{"compound": "Pm-3m Cu3Au(111) on R-3 In6WO12(0001)", "method": "r²SCAN+rVV10", "remark": "this method failed a lab check: work of separation", "interface separation energy [J/m2]": 1.07}
{"compound": "CoAl (110)–B-terminated HfB2 (0001) (aluminium diboride structure) interface", "method": "r²SCAN+rVV10", "work of interfacial separation per unit area [J/m2]": 4.53, "adhesion energy Wad (capped at twice the metal's surface energy) [J/m2]": 4.53, "Young's contact angle [degrees]": 46, "equilibrium interfacial distance d0 [Å]": 1.86}